Simulation summary

We ran PBEsol on the band of the Si-H stretch of SiH bonded to three Si (2 modes per cell) at the reacting site before the step N-H* + MoO2Cl2 → N-MoO2Cl* + HCl on Si(100)-(2×1):H,NH2 (one of each per dimer, NH2 at the same end of every dimer in a row) (1.2 nm² supercell) and found that its average length of the stretching bonds is 1.512 Å.
We ran ωB97M-V/SMD//B3LYP-D4 on the first intermediate in the aqueous cleavage of the Si-O bond of Si(OH)3-OSiH3 (a cluster model of SiO2) by H3PO4 with H3O⁺ (3 further explicit waters, etchant at 1 mol/L, its parts already together, associative path; at this point: adduct) and found that its Si-O WBO (bond to leaving group) is 0.70, its IAO net charge q(Si) of the central atom is 1.89 e and its q_IAO(leaving O) is -1.02 e.
When the gas-phase dissociation nacnac → CH3NC(CH3)CHC(CH3)NCH2 + H (parent molecule: the neutral radical of the N,N'-dimethyl-2,4-pentanediiminato ligand) is calculated with PBE0-D3(BJ)//ωB97X-D3(BJ) (remark: not checked against measurements), the bond strength (BDE, 0 K) is 2.20 eV.
We ran r2SCAN on an In atom (neighbours O at 2.06, 2.12, 2.18, 2.31 and 2.63 Å; H at 1.76 Å; nearest metal Ga at 3.12 Å; 1.76 Å from the defect) at an O vacancy holding two H (charge +2; as one H on metal and a hydroxyl; the missing O was bonded to 2 In, 1 Ga and 1 Zn; nearest metals Zn at 2.0 Å, Ga at 2.1 Å, In at 2.5 Å, In at 2.9 Å and Ga at 3.2 Å) in amorphous In-Ga-Zn oxide (In:Ga:Zn = 1:2:1) (remark: not checked against measurements; a learned potential made the glass; without the cell's charged background, about 0.2 eV higher per unit of positive charge; with the core hole its sign may differ) and found that its initial-state chemical shift of the In 1s binding energy from its mean in the defect-free film is 0.20 eV and its initial-state In 1s core-level binding energy shift relative to the same atom in the defect-free structure is 0.28 eV.
We ran DD-r2SCAN on Os_C in carbon in Fd-3m (ground-state configuration in each charge state) and found that its diagonal component of the isotropic elastic dipole tensor, P_11 = P_22 = P_33 (charge state 0, positive for lattice expansion) is 40.5 eV.
We ran LDA + Landauer transport on Ti at the Σ13 (510)[001] symmetric tilt grain boundary in fcc Cu (substituting for Cu, 1.02 solute atoms per nm²) (remark: the same calculation in r2SCAN missed its lab check on pure metals' clean boundaries; what a magnetic solute adds depends strongly on the functional; the functionals differ on the solute's moment; may not be converged; its magnetic state is unsure) and found that its Δγ_GB (specific resistance change from the clean GB) is 0.137 fΩ m², its specific resistance is 0.246 fΩ m², its electron reflection coefficient R (mean) is 21.8 % and its specific Landauer conductance (per unit area) is 0.8863 ×10¹⁵ S/m².
We ran HSE06-D3(BJ)//r2SCAN+rVV10 on the reaction AlCl3* + pyridine(g) → AlCl3(py)* (py = pyridine) at a top Al atom (originally bonded to 3 O) on bare amorphous Al2O3 (1.11 nm² cell) (remark: not checked against measurements; a state may be metastable; one patch of a glass that a learned potential made) and found that its energy change on ligand uptake is -1.33 eV.
When Ga_i in β-gallium(III) oxide (net spin moment: 0 μB for charge +3, 1 μB for charge +2) is calculated with HISS (remark: one charge is never the lowest (negative U); the host also self-traps holes; such values missed their lab check), the photon energy of vertical emission on hole capture at charge +2, if radiative is 2.58 eV.